{"formula": "rhombohedral CoPt2NiSi2(11-20) surface", "sg": "R3m", "case": "d_slab = 7.7 Å", "xc": "LDA", "computed electronic band gap [eV]": 0.00}
{"formula": "ZrSiC2", "sg": "P63mc", "case": "(11-20) surface, 6.6 Å film", "xc": "PBEsol", "remark": "doubtful: the cells may differ in a second way, such as a distortion that only some of them made, so their differences needn't come from the stated change", "E_surf [J m⁻²]": 1.32}